Calculated properties

rev-vdW-DF2//r2SCAN+rVV10 gives Si(NCO)4 adsorbed on a full inhibitor layer of butanethiol (bound by BuSH → C4H9S* + ½ H2; 6.1 per nm²) on bare copper(111) (supercell area of 1.48 nm²) (remark: not checked against measurements) an energy of molecular adsorption, with negative values meaning bound of -0.36 eV.

optB88-vdW//r2SCAN+rVV10 predicts that bis(tert-butylimido)bis(dimethylamido)molybdenum adsorbed on a full inhibitor layer of butanethiol (bound by BuSH → C4H9S* + ½ H2; 6.1 per nm²) on bare tungsten(110) (supercell area of 1.48 nm²) (remark: not checked against measurements) has an energy of molecular adsorption, with negative values meaning bound of -0.82 eV.

ωB97M-V//r2SCAN+rVV10 predicts that GaCl3 adsorbed on amorphous HfO2 with 6.7 OH per nm² (1.19 nm² cell) (remark: not checked against measurements; includes a surface proton's move; one patch of a glass that a learned potential made) has an energy of molecular adsorption, with negative values meaning bound of -2.32 eV.

r2SCAN+rVV10 predicts that dimethylbis(methylcyclopentadienyl)hafnium adsorbed on clean TiN(100) (supercell area of 1.78 nm²) (remark: not checked against measurements) has an energy of molecular adsorption, with negative values meaning bound of -1.22 eV.

r2SCAN+rVV10 predicts that TiBr4 adsorbed on a full inhibitor layer of aniline (bound by aniline → C6H6N* + ½ H2; 1.9 per nm²) on bare Ru(0001) (1.57 nm² cell) (remark: not checked against measurements) has an energy of molecular adsorption, with negative values meaning bound of -1.58 eV.

r2SCAN+rVV10 predicts that RuO4 adsorbed on a full inhibitor layer of (dimethylamino)dimethyl(octyl)silane (bound by SiMe2(nOct)(NMe2) + H* → SiC10H23* + C2H7N; 2.8 per nm²), less one molecule per cell, on amorphous SiO2 with 4.1 OH per nm² (1.45 nm² cell) (remark: not checked against measurements; a better pose may have been missed; one patch of a glass that a learned potential made; the reference layer relaxed to a lower form; the slab has a lower form) has an energy of molecular adsorption, with negative values meaning bound of -0.45 eV.

r2SCAN+rVV10 predicts that 3-hexyne adsorbed on bare cubic TaN(100), distorted (supercell area of 1.54 nm²) (remark: not checked against measurements; a structure isn't fully relaxed; the ideal slab's distortion is peculiar to this cell) has an energy of molecular adsorption, with negative values meaning bound of -2.47 eV.